First-principles data

When GeSi3O8 [P312] (P312 order with 38% unlike pairs) is calculated with GGA-PBEsol, the ΔE relative to the P3 configuration is -0.615 meV/atom.